## GaN(0001), with three Cl for every four top Ga atoms, reaction Ga* + Cl* + CH3SH(g) → Ga(SCH3)* + HCl(g) at a top Ga atom (originally bonded to 3 N and 2 Cl), 1.05 nm² cell
r2SCAN+rVV10 results
remark: not checked against measurements; the polar slab has an unscreened field
reaction energy of the ligand's uptake: -0.09 eV

## HfF4(-111), reaction Hf(CH3)2* + F* + Al(CH3)3(g) → Hf(CH3)3* + AlF(CH3)2(g) at a top Hf atom (originally bonded to 6 F), 1.78 nm² cell
rev-vdW-DF2//r2SCAN+rVV10 results
remark: not checked against measurements
reaction energy of the ligand's uptake: 0.83 eV